Within HSE06, V3Ca2O8 in C2/m (temperature: 300) is found to have a share of the heat-carrying phonons' scattering that is by four-phonon collisions at 300 K by the Boltzmann equation in HSE06 of 5.5 % and a free path beyond which half of the heat is carried at 300 K by the Boltzmann equation in HSE06 of 26.8 nm.